Simulation summary

an independent-particle absorption spectrum (r2SCAN, shifted to HSE06's gap) run on Rb₄Te₂O₃ [P3m1] finished: birefringence at 589 nm = 0.081, n(589 nm) = 1.99, calculated absorption onset offset E_onset − E_g = 0.04 eV